DFT results

At the HSE12 level, Cu2 Mg1 S2 Se1 Si1 Te1 (space group Cm) shows an enthalpy of mixing ΔH_mix from the Fmm2 end members MgCu₂SiS₂Se₂ and MgCu₂SiS₂Te₂ of 3.032 meV atom⁻¹.